DFT results

- gas-phase protolysis Pt(MeCp)(CH3)3 + CH3CH2OH → Pt(CH3CH2O)(MeCp)(CH3)2 + CH4: ωB97X-D3(BJ) d(Pt-C) for the reacting bond of reactant 1 2.05 Å, MBO of the reacting Pt–C bond in reactant 1 0.95, q_Hirshfeld(Pt) in the first reactant 0.49 e, internuclear distance of the reacting H–O bond in the second reactant 0.96 Å, Mayer bond order of the reacting H-O bond in the second reactant 0.98
- the reactant complex of the gas-phase insertion Pt(CH3)2(cod) + SiHCl → Pt(SiHClCH3)(CH3)(cod), singlet; cod: 1,5-cyclooctadiene: ωB97X-D3(BJ) r(Pt–C) of the scissile bond 2.07 Å, Mayer bond index of the Pt-C bond that the reaction cleaves 0.94, distance between the Pt and Si atoms that become bonded in the reaction 2.45 Å, bond order (Mayer) of the Pt–Si bond formed on going from reactants to products 0.73, distance between the Si and C atoms that become bonded in the reaction 2.87 Å, bond order (Mayer) of the Si–C bond formed on going from reactants to products 0.13
- gas-phase protolysis Pt(CH3)3Cp + N2H4 → Pt(NH2NH)(CH3)3 + CpH: ωB97X-D3(BJ) d(Pt-C) for the reacting bond of reactant 1 2.32 Å, MBO of the reacting Pt–C bond in reactant 1 1.37, q_Hirshfeld(Pt) in the first reactant 0.49 e, internuclear distance of the reacting H–N bond in the second reactant 1.02 Å, Mayer bond order of the reacting H-N bond in the second reactant 0.99
- vapor-phase ligand metathesis of Pt(CH₃)₂(CO)₂ with GeH₄ giving PtH(CH₃)(CO)₂ and GeH₃CH₃: ωB97X-D3(BJ) d(Pt-C) for the reacting bond of reactant 1 2.09 Å, MBO of the reacting Pt–C bond in reactant 1 0.88, q_Hirshfeld(Pt) in the first reactant 0.27 e, internuclear distance of the reacting Ge–H bond in the second reactant 1.53 Å, Mayer bond order of the reacting Ge-H bond in the second reactant 0.96, q(Ge) (Hirshfeld, second reactant) 0.24 e
- transition state of the gas-phase ligand exchange PtH2(MeCp)(CH3) + SiH4 → PtH3(MeCp) + SiH3CH3, singlet path: ωB97X-D3(BJ) breaking Pt–C bond length 2.29 Å, bond order (Mayer) of the Pt–C bond undergoing cleavage 0.39, breaking Si–H bond length 2.07 Å, bond order (Mayer) of the Si–H bond undergoing cleavage 0.28, forming Pt–H bond length 1.65 Å, Mayer bond order between the bond-forming Pt and H atoms 0.61
- product complex of the vapor-phase ligand redistribution Pt(CH₂CHCH₂)₂ + GeH₄ → PtH(CH₂CHCH₂) + GeH₃CH₂CHCH₂, singlet: ωB97X-D3(BJ) r(Pt–C) of the scissile bond 2.14 Å, Mayer bond index of the Pt-C bond that the reaction cleaves 1.21, r(Ge–H) of the scissile bond 3.56 Å, Mayer bond index of the Ge-H bond that the reaction cleaves 0.00, distance between the Pt and H atoms that become bonded in the reaction 1.60 Å, bond order (Mayer) of the Pt–H bond formed on going from reactants to products 0.86
- the gas-phase ligand exchange PtH2(CH3)Cp + AlH3 → PtH3Cp + AlH2(CH3): ωB97X-D3(BJ) d(Pt-C) for the reacting bond of reactant 1 2.06 Å, MBO of the reacting Pt–C bond in reactant 1 0.91, q_Hirshfeld(Pt) in the first reactant 0.34 e, internuclear distance of the reacting Al–H bond in the second reactant 1.59 Å, Mayer bond order of the reacting Al-H bond in the second reactant 0.95, q(Al) (Hirshfeld, second reactant) 0.49 e
- gas-phase silylation Pt(MeCp)(CH3)3 + SiHCl3 → Pt(SiCl3)(MeCp)(CH3)2 + CH4: ωB97X-D3(BJ) d(Pt-C) for the reacting bond of reactant 1 2.05 Å, MBO of the reacting Pt–C bond in reactant 1 0.95, q_Hirshfeld(Pt) in the first reactant 0.49 e, internuclear distance of the reacting H–Si bond in the second reactant 1.47 Å, Mayer bond order of the reacting H-Si bond in the second reactant 0.94
- the gas-phase silylation Pt(CH3)2(cod) + SiHCl3 → Pt(SiCl3)(CH3)(cod) + CH4, cod: 1,5-cyclooctadiene: ωB97X-D3(BJ) d(Pt-C) for the reacting bond of reactant 1 2.06 Å, MBO of the reacting Pt–C bond in reactant 1 0.93, q_Hirshfeld(Pt) in the first reactant 0.36 e, internuclear distance of the reacting H–Si bond in the second reactant 1.47 Å, Mayer bond order of the reacting H-Si bond in the second reactant 0.94